Calculated properties

HfZr2Ge (space group P42/n), (130) surface
functional: r²SCAN
E_surf: 1.88 J/m2

Pd3Pb3Bi4 (118) surface (space group #87)
functional: r²SCAN+rVV10
remark: perhaps lowered by a distortion
E_surf: 0.67 J/m2

Mg2ZnO3 (space group I4/mmm), interstitial H
functional: the study of a defect (r²SCAN, against HSE06's band edges, with one trapped carrier's self-interaction removed)
formation energy of the defect with the Fermi level at mid-gap, under growth conditions that favour it: 1.92 eV

NaGe3P3 (space group #62)
functional: r²SCAN+rVV10
K_0: 39 GPa

Ta2ReN (space group #166)
functional: r²SCAN
formation energy from the elements: -0.61 eV/atom

Zn2Ge3O8 (space group #9)
functional: r²SCAN
ρ_calc: 6.01 g/cm^3
decomposition energy (negative if stable): 53 meV per atom
atomisation energy per atom: 4.60 eV/atom
lab value: Zn2Ge3O8 (ordered spinel, P4332): density 5.72 g/cm³ (X-ray density)

Pt2Ge (112) surface (space group #139)
functional: r²SCAN
work function Φ: 5.02 eV

Y2O2Se (space group #164)
functional: the study of doping limits (r²SCAN, against HSE06's band edges)
n-type Fermi-level limit below E_C: -0.65 eV
p-type Fermi level limit above E_v: -0.51 eV
min(n-type doping limit below CBM, p-type doping limit above VBM): -0.65 eV